First-principles data

## Co2AlSi2(11-20) (P-3m1) on a Ga2AsP(100) (P-4m2) [zincblende (110)] substrate, lattice match 2
r2SCAN+rVV10 with HSE06 band edges results
remark: this method failed a lab check: a barrier's change between two metals on one substrate
electron barrier: 0.985 eV
hole barrier: 0.774 eV